Computed values

rev-vdW-DF2//r2SCAN+rVV10 gives the reaction Ru(cymene)(chd) → C16H21Ru* + H* (by C-H scission; Ru(cymene)(chd) = (1,3-cyclohexadiene)(p-cymene)ruthenium) on O-terminated TiN(111) with 1 ML O on the sites of the next N layer and H on 1/3 of the O atoms (0.93 nm² supercell) (remark: r2SCAN+rVV10 missed its lab check on barriers; crowded by its periodic images) an E$_{TS}$ − E$_{IS}$, with the adsorbed state as initial state (IS) of 2.92 eV and a TS energy relative to separated reactants of 1.74 eV. HSE06-D3(BJ)//r2SCAN+rVV10 gives the reaction RuCp2 → Ru(C5H5)* + C5H5* (RuCp2 = bis(cyclopentadienyl)ruthenium) on bare amorphous HfO$_{2}$ substrate (1.19 nm² supercell) (remark: r2SCAN+rVV10 missed its lab check on barriers; an approximate top, which may be no true saddle; one patch of a glass that a learned potential made) an E$_{TS}$ − E$_{IS}$, with the adsorbed state as initial state (IS) of 1.74 eV and a TS energy relative to separated reactants of 0.45 eV. rev-vdW-DF2//r2SCAN+rVV10 predicts that the reaction Si-H* + MoO2Cl2 → Si-(MoO2Cl2·H)* on 2×1 reconstruction of Si(100) with one NH$_{2}$ and one H coadsorbed on each dimer and NH$_{2}$ at the same end of every dimer in a row (1.18 nm² supercell) (remark: r2SCAN+rVV10 missed its lab check on barriers; an approximate top, which may be no true saddle) has an E$_{TS}$ − E$_{IS}$, with the adsorbed state as initial state (IS) of 0.91 eV and a TS energy relative to separated reactants of -0.17 eV. ωB97M-V//r2SCAN+rVV10 gives the reaction MoOCl4 → MoOCl3* + Cl* (opening one of the surface's Si-O bonds) on amorphous SiO2 with 4.1 F per nm² (1.45 nm² cell) (remark: r2SCAN+rVV10 missed its lab check on barriers; a higher saddle may lie on the way; one patch of a glass that a learned potential made; the slab has a lower form) an E$_{TS}$ − E$_{IS}$, with the adsorbed state as initial state (IS) of 1.33 eV and a TS energy relative to separated reactants of 0.56 eV. RPBE//r2SCAN+rVV10 gives the reaction C7H18NSi* + H2O → SiMe3(NEt2) + OH* at a full inhibitor layer of (diethylamino)trimethylsilane (bound by SiMe3(NEt2) → SiC7H18N* + ½ H2; 1.9 per nm²) on clean (0001) surface of ruthenium (1.57 nm² supercell) (remark: r2SCAN+rVV10 missed its lab check on layers' densities and losses; includes a rearrangement of the surface) an E$_{TS}$ − E$_{IS}$, with the adsorbed state as initial state (IS) of 0.96 eV. r2SCAN+rVV10 predicts that the reaction [C4H10O3Si]H* + MoCl5 → [C4H10O3Si]MoCl4* + HCl at a full inhibitor layer of butyltrihydroxysilane (bound by Si(nBu)(OH)3 + NH2* → SiC4H11O3* + NH3; 3.4 per nm²) on a-Si$_{3}$N$_{4}$ with 4.3 NH$_{2}$/nm² and 4.3 NH/nm² (1.16 nm² supercell) (remark: not checked against measurements; from a constrained structure, not a true saddle; its edge-sharing tetrahedra may be unusually reactive; its electronic state is in doubt; one patch of a glass that a learned potential made; the slab has a lower form) has an E$_{TS}$ − E$_{IS}$, with the adsorbed state as initial state (IS) of 0.86 eV. rev-vdW-DF2//r2SCAN+rVV10 gives the reaction C4H7O2* + H2O → nPrCOOH + OH* at a full inhibitor layer of butanoic acid (bound by nPrCOOH → C4H7O2* + ½ H2; 6.1 per nm²) on clean (111) surface of copper (1.48 nm² supercell) (remark: r2SCAN+rVV10 missed its lab check on layers' densities and losses; a higher saddle may lie on the way; a lower path may exist; includes a rearrangement of the surface) an E$_{TS}$ − E$_{IS}$, with the adsorbed state as initial state (IS) of 1.15 eV. HSE06-D3(BJ)//r2SCAN+rVV10 predicts that the reaction Ru(cymene)(chd·H)* + H2 → RuH(cymene)* + chd·H2 on amorphous Ta2O5 with 4.7 OH per nm², carrying the product of O-H* + Ru(cymene)(chd) → O-Ru(cymene)(chd·H)* (1.27 nm² cell) (remark: not checked against measurements; a higher saddle may lie on the way; a lower path may exist; one patch of a glass that a learned potential made; other bonds change too; the saddle may be that of another motion; the slab has a lower form) has an E$_{TS}$ − E$_{IS}$, with the adsorbed state as initial state (IS) of 1.06 eV, a TS energy relative to separated reactants of 0.91 eV and a max ΔE‡ from a minimum on the path of 1.39 eV. rev-vdW-DF2//r2SCAN+rVV10 gives the reaction Ru(chd)(C6H5)* + H2 → RuH(C6H5)(chd·H)* on Cu2O(100) with 5.6 bridging OH per nm² (a model of copper's native oxide), carrying the product of Ru(C6H6)(chd) → C12H13Ru* + H* (by C-H scission, and then H2O leaves to the gas, taking the surface's OH with it) (1.43 nm² cell) (remark: not checked against measurements; a barrierless path may exist; a lower path may exist; the precursor's own reaction is doubtful) an E$_{TS}$ − E$_{IS}$, with the adsorbed state as initial state (IS) of 1.50 eV and a TS energy relative to separated reactants of 1.41 eV. RPBE//r2SCAN+rVV10 gives the reaction CHO2* + H2O → HCOOH + OH* at a full inhibitor layer of HCOOH (bound by HCOOH → CHO2* + ½ H2; 7.4 per nm²) on clean (110) surface of tungsten (1.48 nm² supercell) (remark: r2SCAN+rVV10 missed its lab check on layers' densities and losses) an E$_{TS}$ − E$_{IS}$, with the adsorbed state as initial state (IS) of 0.86 eV, a TS energy relative to separated reactants of 0.69 eV, a reaction energy to the adsorbed products, relative to the separated reactants of 0.58 eV, an E(separated products) − E(separated reactants) of 0.55 eV, an annealed-surface reaction energy, separated reactants to separated products of 0.36 eV and an energy cost of desorbing the volatile by-product of -0.03 eV. RPBE//r2SCAN+rVV10 gives the reaction C2H5O* + H2 → EtOH + H* at a full inhibitor layer of ethanol (bound by EtOH → C2H5O* + H*; 5.1 per nm²) on bare TiSi$_{2}$(001) in the C54 phase (1.57 nm² supercell) (remark: r2SCAN+rVV10 missed its lab check on layers' densities and losses; the reference surface relaxed to a lower form; the slab has a lower form; the surface rearranged as it relaxed) an E$_{TS}$ − E$_{IS}$, with the adsorbed state as initial state (IS) of 0.89 eV and a TS energy relative to separated reactants of 0.93 eV. ωB97M-V//r2SCAN+rVV10 predicts that the reaction RuEt(CO)2* + H2 → RuH(CO)2* + C2H6 on amorphous Al2O3 with 7.2 OH per nm², carrying the product of O-H* + RuCpEt(CO)2 → O-RuEt(CO)2* + CpH (1.11 nm² cell) (remark: not checked against measurements; a higher saddle may lie on the way; one patch of a glass that a learned potential made; the precursor's own reaction is doubtful; the slab has a lower form) has an E$_{TS}$ − E$_{IS}$, with the adsorbed state as initial state (IS) of 0.44 eV and a TS energy relative to separated reactants of 0.37 eV. ωB97M-V//r2SCAN+rVV10 gives the reaction Si-H* + HfCp(NMe2)3 → Si-NMe2* + HfH(C5H5)(NMe2)2 (HfCp(NMe2)3 = (cyclopentadienyl)tris(dimethylamido)hafnium) on Si0.5Ge0.5(100)-(2×1), with one H on each dimer atom (1.22 nm² cell) (remark: r2SCAN+rVV10 missed its lab check on barriers; one random arrangement of the alloy) an E$_{TS}$ − E$_{IS}$, with the adsorbed state as initial state (IS) of 0.93 eV and a TS energy relative to separated reactants of 0.12 eV. ωB97M-V//r2SCAN+rVV10 predicts that the reaction O-H* + Hf(MeCp)2Me(OMe) → O-Hf(MeCp)2(OMe)* + CH4 (Hf(MeCp)2Me(OMe) = methoxo(methyl)bis(methylcyclopentadienyl)hafnium) on 4H-SiC(0001) with each outermost Si atom capped by a single OH (0.98 nm² supercell) (remark: r2SCAN+rVV10 missed its lab check on barriers; on the hexagonally stacked one of this polytype's two terraces; the saddle may be that of another motion) has an E$_{TS}$ − E$_{IS}$, with the adsorbed state as initial state (IS) of 1.31 eV and a TS energy relative to separated reactants of 0.38 eV. rev-vdW-DF2//r2SCAN+rVV10 gives the reaction Hf(OiPr)4 → C12H27HfO4* + H* (by C-H scission; Hf(OiPr)4 = tetraisopropoxohafnium) on clean (0001) surface of cobalt (1.47 nm² supercell) (remark: r2SCAN+rVV10 missed its lab check on barriers) an E$_{TS}$ − E$_{IS}$, with the adsorbed state as initial state (IS) of 0.79 eV and a TS energy relative to separated reactants of -1.16 eV. HSE06-D3(BJ)//r2SCAN+rVV10 predicts that the reaction Ru(EtCp)2 → Ru(EtCp)* + EtCp* (with further changes of bonds; Ru(EtCp)2 = bis(ethylcyclopentadienyl)ruthenium) on H-passivated Ge(100)-2×1 with each dimer atom bonded to one H (1.28 nm² supercell) (remark: r2SCAN+rVV10 missed its lab check on barriers; a lower path may exist; other bonds change too) has an E$_{TS}$ − E$_{IS}$, with the adsorbed state as initial state (IS) of 3.41 eV and a TS energy relative to separated reactants of 2.56 eV. optB88-vdW//r2SCAN+rVV10 predicts that the reaction [C4H9O3P]H* + MoF6 → [C4H9O3P]MoF5* + HF at a full inhibitor layer of butylphosphonic acid (bound by BuPO3H2 → PC4H10O3* + ½ H2; 5.9 per nm²) on clean (110) surface of molybdenum (1.54 nm² supercell) (remark: not checked against measurements; from a constrained structure, not a true saddle; its electronic state is in doubt; the adsorbed precursor is ionized, so this holds only at about one per cell) has an E$_{TS}$ − E$_{IS}$, with the adsorbed state as initial state (IS) of 4.79 eV. optB88-vdW//r2SCAN+rVV10 gives the reaction Mo(cht)(CO)3 → C10H7MoO3* + H* (by C-H scission, on the surface's metal atoms; Mo(cht)(CO)3 = tricarbonyl(cycloheptatriene)molybdenum) on bare cubic TaN(100), distorted (1.54 nm² cell) (remark: r2SCAN+rVV10 missed its lab check on barriers; a structure isn't fully relaxed; its electronic state is in doubt; the adsorbed molecule has a nearly broken bond; the ideal slab's distortion is peculiar to this cell) an E$_{TS}$ − E$_{IS}$, with the adsorbed state as initial state (IS) of 0.96 eV.